With HSE06 (relaxed in HSE06), we obtain for H interstitial in amorphous In-Sn-Zn-O (In:Sn:Zn = 1:1:1) (mean value over the sites) (remark: a learned potential made the glass; not checked against measurements; the RPA puts such levels lower in energy; some of its traps are shallow in r2SCAN, and may ionise in a larger cell) a (+/-) CTL below the CBM of -0.86 eV and a thermodynamic transition level ε(+1/-1) measured downwards from the CBM, after any downhill hop in each charge state of -0.89 eV. Calculations on the reaction Co(acac)2* → Co(acac)* + acac* on Si-terminated CoSi2(111) precovered with 5.4 Cl per nm² (1.49 nm² cell, acac: acetylacetonate) with rev-vdW-DF2 (remark: this method missed its lab check on clean surfaces' barriers; a lower path may have been missed; DFT didn't follow the whole path) yield an E_TS − E_IS, with the adsorbed reactant as initial state of 0.34 eV and an apparent activation energy relative to the gas-phase reactant of -2.15 eV. With optB86b-vdW, we obtain for a bilayer of MoSiGeN4 (N-Ge-N-Mo-N-Si-N from the bottom) on MoSiGeN4 (N-Si-N-Mo-N-Ge-N from the bottom) sliding from AbBcBbA BcCaCcB to AbBcBbA CaAbAaC stacking (sites lettered from the bottom, anions in capitals) (remark: not checked against measurements) a cell parameter a (kept at the isolated-layer value) of 2.953 Å, a change in the potential step ΔV = V(vacuum above) − V(vacuum below) of -167.1 mV, an out-of-plane 2D switchable polarisation (magnitude of ΔP_z/2) of 0.740 pC/m, a maximum interlayer shear stress of 498 MPa, a second-order 2D elastic constant C11 of a single sheet of 489.2 N/m and a second-order 2D elastic constant C12 of a single sheet of 146.4 N/m. Calculations on tetragonal-phase HfO2 (P42/nmc) with substitutional nitrogen on 3.12% of the anion sublattice and 1.56% of oxygen sites left empty as compensating vacancies (epitaxially matched to polar-phase (001) at 0% in-plane biaxial strain, oriented to minimize its own energy, Hf32O61N2 cell) with r²SCAN+rVV10 (remark: this method missed its lab check; the tetragonal cell is distorted, and is tetragonal only on average) yield a mean static k value at fixed strain of 28.0, an ε_⊥ at constant strain (4-fold axis in-plane) of 29.3, a smallest eigenvalue of the static ε_r tensor at zero strain change of 19.7, an intermediate principal static κ at fixed strain of 29.1 and a maximum principal static dielectric constant, strain-clamped of 35.2. With r²SCAN on HSE06 geometries, we obtain for a pair made of nickel in an interstitial position and substitutional sulfur in Si (charge +1, spin 1/2, about C1 symmetry, nucleus: Si with 1 Ni at 2.28 Å and 3 Si at 2.31 to 2.34 Å, 2.28 Å from the atom with the most spin) (remark: the isotropic part lacks core polarization) an isotropic ²⁹Si hyperfine parameter A_iso of -43.1 MHz and an anisotropic ²⁹Si hyperfine constant b (A∥ = a + 2b) of -21.6 MHz. With r2SCAN, we obtain for an O atom (bonded to 2 Ga and 1 Zn at 1.88 to 2.00 Å) in amorphous GaZnO_x (Ga/Zn = 1/1) (pristine structure from quench run 7) (remark: such values missed their lab check; a learned potential made the glass) a C_Q(¹⁷O) of 4.08 MHz and an EFG asymmetry parameter η of 0.83. With TASK on r²SCAN geometries, we obtain for rhombohedral (R3m) InGaZnO4 in which 6.25% of the Ga is replaced by Tl ([Tl] = 7.7×10²⁰ cm⁻³) (Ga and Zn on separate crystal planes, periodically arranged neutral dopants, cell fixed to the undoped r2SCAN one, spin-orbit interaction omitted) (remark: the same calculation in HSE06 missed its lab check) a calculated change in E_g with doping (host-like valence edge to host-like conduction edge) of -0.215 eV. With RPBE, we obtain for Ru at the coincidence-site interface formed by Rh(111) and wurtzite-type AlN(000-1) with N termination (Γ = 1/0.75 atoms/nm², 4:3 interface supercell, twisted by 30°, AlN lattice strained -0.1% and -0.1%) (remark: not checked against measurements; an idealized interface, with no sites tried inside the AlN) an impurity segregation energy from substitutional solution in bulk rhodium, energetically most favourable site (negative if bound) of -0.08 eV. Calculations on an ordered monolayer of the thiol C11H22S (R-SH → RS* + ½ H2, R = undec-10-enyl) on clean Ni(111) (4.81 molecules/nm², 1 per cell) with BEEF-vdW on rev-vdW-DF2 geometries (remark: not checked against measurements) yield a reaction energy per molecule relative to the uncoated surface and gas-phase molecules (negative = favorable) of -1.75 eV and a substrate work function before coating of 5.28 eV. Calculations on a short-circuited TiN(111)/Al0.67Sc0.33N(0001)/TiN(111) capacitor with a wurtzite film and Ti-terminated electrodes (8 cation planes thick, ordered alloy with zigzag chains of the rarer cation, rock-salt TiN strained to fit the film, abrupt single-domain model, polarized from bottom to top, with one added N atom in the layer of cation plane 6 from the bottom, one per 55 Å², neutral cell, planes counted from the interface that the polarization points away from) with r²SCAN+rVV10 (remark: not checked against measurements; the electrode is strained by up to 5.6%) yield a mean Bader charge per cation in cation plane 1 of 2.15 e, a mean Bader charge per cation in cation plane 2 of 2.23 e, a mean Bader charge per cation in cation plane 3 of 2.23 e, a mean Bader charge per cation in cation plane 4 of 2.23 e, a mean Bader charge per cation in cation plane 5 of 2.23 e and a mean Bader charge per cation in cation plane 6 of 2.23 e. Calculations on an iron dopant on an aluminum site in alpha-Al2O3 (1 × 10^20 defects per cm^3, each with charge +1 and 2 unpaired electrons, no scattering by free carriers, mean over crystal directions) with HSE06 (partly with r²SCAN force constants) + T-matrix and Boltzmann transport (remark: the same calculation in r2SCAN missed its lab check on dopants that give free carriers; the defect's scattering is probably a little low; leaves out scattering by the defect's spin or reorientation; the change in the bonds probably reaches beyond the atoms calculated) yield a thermal conductivity (lattice part, 200 K) of 58.3 W/(m K), a thermal conductivity (lattice part, 400 K) of 23.5 W/(m K) and a thermal conductivity (lattice part, 600 K) of 15.4 W/(m K). With RPBE//rev-vdW-DF2, we obtain for the elementary step *Ti(CH3)Cl3 → *Ti(CH3)Cl2 + *Cl on Si-terminated C54-TiSi2(111) in the presence of 3.7 preadsorbed N(CH3)2 per nm² (1.36 nm² surface supercell) (remark: the barrier may be far too high, as the path may not begin at the reactant's lowest pose; the saddle has no imaginary mode on a rigid slab; the surface itself rearranges; the layer rearranges into a higher form than its reference, and a lower one may exist) an E_TS − E_IS, with the adsorbed reactant as initial state of 3.29 eV and an apparent activation energy relative to the gas-phase reactant of 3.36 eV.